## amorphous Ta2O5 bearing 4.7 OH groups per square nanometer, C atom (in C12H29N3Ta; bonded to 3 H and C; one of 7 alike) of the adsorbed product of the step O-H* + Ta(NtBu)(NEt2)3 → O-Ta(NtBu)(NEt2)2* + HNEt2, surface coverage 0.79 nm⁻²
PBEsol ΔSCF on r2SCAN+rVV10 geometries results
remark: its lab check passed, but had no case like this; one small patch, and a learned potential made the glass; the surface is metastable, as it has a lower form; the product may have lower forms
core-level C 1s binding energy (from the vacuum level of the adsorbate-free surface, calibrated to one measured line): 288.76 eV

## amorphous Ga-Zn oxide (Ga:Zn = 2:1), Ga atom (bonded to 4 O; 3.86 Å from the defect) at an O vacancy (charge +2; the missing O was bonded to 2 Ga and 1 Zn; nearest metals Zn at 2.2 Å, Ga at 2.9 Å, Ga at 3.4 Å, Ga at 3.4 Å and Zn at 3.4 Å)
r2SCAN meta-GGA results
remark: not checked against measurements; a learned potential made the glass; includes a lasting rearrangement of the glass; without the cell's charged background, about 0.2 eV higher per unit of positive charge; with the core hole its sign may differ
initial-state Ga 1s binding-energy shift (relative to its element's mean in the defect-free film): 0.22 eV
initial-state Ga 1s binding-energy shift (relative to the same atom without the defect): -0.09 eV

## HfC (Fm-3m), vacancy-mediated migration of palladium, C-site substitutional–vacancy pair, vacancy also on the C site
RPBE on r2SCAN geometries results
remark: not checked against measurements; activation energies built on it missed their lab check
migration barrier (in all three dimensions): 3.38 eV
top of the highest hop in which the guest moves (above the lowest guest-vacancy pair): 1.70 eV

## NiSi (Pnma), freestanding 0.67 nm thick membrane with (010) surface orientation, made, 4-atomic-layer slab, ordered Cl adsorption on the top side at a coverage of 3.5 × 10¹⁴ atoms/cm², conduction along [001] at 300 K
RPBE on rescaled r2SCAN geometries results
remark: not checked against measurements
ballistic conductance per width: 2.85 G₀/nm
ballistic conductance per cross-sectional area: 0.326 ×10¹⁵ S/m²
ratio to the bulk's ballistic conductance per area: 0.665
ratio to the bulk's conductivity (at the same constant relaxation time): 0.326
ratio to the clean film's ballistic conductance (along the same crystal direction): 0.714

## MgZnO2 (Pmc21), Be on Mg's site, an ordered alloy
r2SCAN meta-GGA results
Bader charge of the Be atom (defect charge 0): 1.77 e

## α-Al2O3 (R-3c), hafnium-vacancy pair (HfAl–VAl), charge 0, spin 1, about C1 symmetry, nucleus: O with 4 Al at 1.85 to 2.10 Å, 5.55 Å from the atom with the most spin
HSE06 hybrid DFT results
isotropic ¹⁷O hyperfine coupling a: -17.9 MHz
axial ¹⁷O hyperfine coupling b (A∥ = a + 2b): -12.3 MHz
quadrupole coupling eQVzz/h of ¹⁷O: 3.50 MHz
field-gradient asymmetry η: 0.73
net spin on the atom (in its Voronoi cell): 0.141 electrons
net s spin on the atom (in its PAW sphere): 0.005 electrons

## aminated (001) surface of monoclinic HfO2 with 3.8 bridging NH2 and 3.8 bridging OH groups per nm², C atom (in C8H25HfN4; bonded to 3 H and N; one of 8 alike) of reacted Hf(NMe2)4 (turned into C8H25HfN4 (with H from the slab, on N and O)), surface coverage 0.95 nm⁻²
PBEsol ΔSCF on r2SCAN+rVV10 geometries results
remark: its lab check passed, but had no case like this; the surface is metastable, as it has a lower form; other products may be lower
core-level C 1s binding energy (from the vacuum level of the adsorbate-free surface, calibrated to one measured line): 289.54 eV

## (0001)-oriented wurtzite Ga0.67Sc0.33N between short-circuited rhodium-terminated RhAl(001) electrodes, 8-cation-layer monodomain film, minority cations ordered in zigzag chains, sharp interfaces, CsCl-structure RhAl electrodes strained to the film lattice
r2SCAN+rVV10 results
remark: not checked against measurements
lower principal strain of the electrode to fit the film (positive if tensile): -3.8 %
higher principal strain of the electrode to fit the film (positive if tensile): 0.0 %